Simulation summary

1. chlorine-terminated silicon (100) in the 2×1 reconstruction (one Cl at each end of every dimer), one impact of a neutral 35 eV Ar atom, incident along the normal, aimed at a point 0.1 Å from the highest Si atom, on a line that passes 0.75 Å from Cl 1.9 Å above the top and 0.10 Å from Si at the top, slab at 0 K, depths below the host's highest atom, negative above it: r2SCAN molecular dynamics (remark: one trajectory, not a mean) ΔPE at 1 fs -0.01 eV, ΔPE at 6 fs 0.08 eV, ΔPE at 11 fs 1.09 eV, ΔPE at 16.2 fs 6.71 eV, ΔPE at 21.1 fs 14.34 eV, ΔPE at 22.6 fs 14.46 eV
2. bare (100) face of W, one impact of a neutral 15 eV He atom, incident along the normal, on a line that passes 1.27 Å from W at the top and 1.01 Å from W 1.5 Å below the top, slab at 0 K, depths below the host's highest atom, negative above it: r2SCAN molecular dynamics (remark: one trajectory, not a mean) ΔPE at 0.5 fs 0.04 eV, ΔPE at 2.9 fs 0.15 eV, ΔPE at 5.3 fs 0.45 eV, ΔPE at 7.8 fs 1.24 eV, ΔPE at 10.4 fs 4.19 eV, ΔPE at 13.5 fs 5.93 eV
3. bare (111) face of Pt, one impact of a neutral 6.8 eV Xe atom, incident at 45° from the normal, on a line that passes 0.88 Å from Pt at the top and 1.29 Å from Pt at the top, slab at 0 K, depths below the host's highest atom, negative above it: r2SCAN molecular dynamics (remark: one trajectory, not a mean) ΔPE at 119.5 fs 3.34 eV, ΔPE at 143 fs 1.89 eV, ΔPE at 202.8 fs 1.97 eV, ΔPE at 232.1 fs 2.20 eV, ΔPE at 261.4 fs 2.07 eV, ΔPE at 320.4 fs 1.48 eV
4. amorphous SiO2 with 1.4 free OH per nm², recoil ejection of O from the surface, kick along the outward normal to the O atom, which has 2 O-Si bonds to the surface and lies 0.64 Å below the highest atom, 1.45 nm² cell at 0 K, one trajectory after a recoil of 11.25 eV: r2SCAN molecular dynamics (remark: a learned potential made the glass) ΔPE at 4.75 fs 1.92 eV, ΔPE at 10.37 fs 5.44 eV, ΔPE at 18.17 fs 8.15 eV, ΔPE at 27.17 fs 9.09 eV, ΔPE at 40.67 fs 9.64 eV, ΔPE at 57.17 fs 9.84 eV
5. pristine (-111) facet of m-HfO2, one impact of a neutral 25 eV Ar atom, incident along the normal, on a line that passes 0.80 Å from O 1.2 Å below the top and 1.59 Å from Hf 1.2 Å below the top, slab at 0 K, depths below the host's highest atom, negative above it: r2SCAN molecular dynamics (remark: one trajectory, not a mean) ΔPE at 218 fs 9.45 eV, ΔPE at 260 fs 8.72 eV
6. graphite(0001) surface, one impact of a neutral 5 eV Ar atom, incident at 60° from the normal, on a line that passes 1.74 Å from C at the top and 1.03 Å from C at the top, slab at 0 K, depths below the host's highest atom, negative above it: r2SCAN molecular dynamics (remark: the total energy wasn't well conserved; one trajectory, not a mean) ΔPE at 1.3 fs -0.03 eV, ΔPE at 15.6 fs -0.01 eV, ΔPE at 28.6 fs 0.11 eV, ΔPE at 41.6 fs 0.47 eV, ΔPE at 57.2 fs 0.94 eV, ΔPE at 72.8 fs 1.03 eV
7. Si0.5Ge0.5(100)-(2×1), with one Cl on each dimer atom, recoil ejection of GeCl from the surface, kick along the outward normal to the group GeCl as a whole, which has 1 Ge-Ge and 2 Ge-Si bonds to the surface and whose Ge lies 2.07 Å below the highest atom, 1.22 nm² cell at 0 K, one trajectory after a recoil of 7.664 eV: r2SCAN molecular dynamics ΔPE at 156.27 fs 5.57 eV, ΔPE at 192.04 fs 5.77 eV
8. β-Si3N4(0001) with 6.0 Si-H and 6.0 NH per nm², recoil ejection of H from the surface, kick along the outward normal to the H atom, which has 1 H-Si bond to the surface and is outermost, 1.50 nm² cell at 0 K, one trajectory after a recoil of 4.375 eV: r2SCAN molecular dynamics ΔPE at 1.94 fs 1.00 eV, ΔPE at 4.3 fs 2.41 eV, ΔPE at 7.55 fs 3.35 eV, ΔPE at 11.97 fs 3.76 eV, ΔPE at 17.65 fs 3.97 eV
9. initially bare Cu(111), after adding 9.1 Cl per nm², one impact of a neutral 25 eV Ar atom, incident along the normal, on a line that passes 0.30 Å from Cu 0.5 Å below the top and 1.30 Å from Cu 2.5 Å below the top, slab at 0 K, depths below the host's highest atom, negative above it: r2SCAN molecular dynamics (remark: one trajectory, not a mean) ΔPE at 1.2 fs -0.06 eV, ΔPE at 7.1 fs -0.03 eV, ΔPE at 13 fs 0.11 eV, ΔPE at 19 fs 0.62 eV, ΔPE at 25.1 fs 4.81 eV, ΔPE at 30.8 fs 16.23 eV
10. MgO(100) surface without adsorbates, one impact of a neutral 35 eV Ar atom, incident along the normal, on a line that passes 1.09 Å from O at the top and 1.11 Å from Mg at the top, slab at 0 K, depths below the host's highest atom, negative above it: r2SCAN molecular dynamics (remark: the total energy wasn't well conserved; one trajectory, not a mean) ΔPE at 0.7 fs -0.03 eV, ΔPE at 5.5 fs -0.04 eV, ΔPE at 10.4 fs 0.11 eV, ΔPE at 15.2 fs 1.28 eV, ΔPE at 20.3 fs 7.09 eV, ΔPE at 24.6 fs 14.52 eV